DFT results

According to DFT-HSE06, PdP2S6 in Pmna has a direction-averaged hole mass mh (harmonic mean) of 0.903 m_0.
According to DFT (LDA), monoclinic CsK2Co3Se6 in C2/m, #12 (remark: doubtful) has a direction-averaged hole mass mh (harmonic mean) of 1.754 m_0.